Calculations on Bi2MoO6 (Cmce) with r2SCAN yield a number of 2p electrons per oxygen atom in filled states of 4.9 and a mean energy of the filled oxygen 2p states measured from the valence band edge of -2.46 eV. Calculations on Br6RbTl5 (C2/m) with r2SCAN+rVV10 yield a number of 4p electrons per rubidium atom in filled states of 6.0, a mean energy of the filled rubidium 4p states measured from the valence band edge of -9.90 eV, a number of 6s electrons per thallium atom in filled states of 2.0, a mean energy of the filled thallium 6s states measured from the valence band edge of -3.74 eV, a number of 6p electrons per thallium atom in filled states of 0.8 and a number of 4p electrons per bromine atom in filled states of 5.4. Calculations on Al4CoGe2Y2 (I4/mmm) with r2SCAN yield a number of 4s electrons per germanium atom in filled states of 1.3, a DOS-weighted average of E − E_F over occupied Ge 4s states of -8.89 eV, a number of 4p electrons per germanium atom in filled states of 3.0 and a DOS-weighted average of E − E_F over occupied Ge 4p states of -3.00 eV. Calculations on CaGa3La (Cmcm) with r2SCAN yield a number of 5d electrons per lanthanum atom in filled states of 2.0, a DOS-weighted average of E − E_F over occupied La 5d states of -1.77 eV, a number of 4f electrons per lanthanum atom in filled states of 0.1, a DOS-weighted average of E − E_F over occupied La 4f states of -1.35 eV, a number of 4s electrons per gallium atom in filled states of 1.1 and a DOS-weighted average of E − E_F over occupied Ga 4s states of -6.29 eV. Calculations on AuBi4Rh (P4/mmm) with r2SCAN+rVV10 yield a number of 6p electrons per bismuth atom in filled states of 3.1 and a DOS-weighted average of E − E_F over occupied Bi 6p states of -3.26 eV. With r2SCAN, we obtain for Al4CuPtY2 (Amm2) a number of 4d electrons per yttrium atom in filled states of 2.2, a DOS-weighted average of E − E_F over occupied Y 4d states of -2.45 eV, a number of 5d electrons per platinum atom in filled states of 9.0, a DOS-weighted average of E − E_F over occupied Pt 5d states of -4.35 eV, a number of 3d electrons per copper atom in filled states of 9.7 and a DOS-weighted average of E − E_F over occupied Cu 3d states of -3.85 eV. Calculations on In2LaSb4Sr2 (C2/m) with r2SCAN+rVV10 yield a number of 5d electrons per lanthanum atom in filled states of 2.1, a number of 4f electrons per lanthanum atom in filled states of 0.2, a DOS-weighted average of E − E_F over occupied La 4f states of -1.73 eV, a number of 5s electrons per indium atom in filled states of 1.2, a DOS-weighted average of E − E_F over occupied In 5s states of -6.14 eV and a number of 5p electrons per indium atom in filled states of 1.8. With r2SCAN+rVV10, we obtain for Ba4IrCuZn2 (P-6m2) a number of 3d electrons per zinc atom in filled states of 10 and a DOS-weighted average of E − E_F over occupied Zn 3d states of -7.39 eV.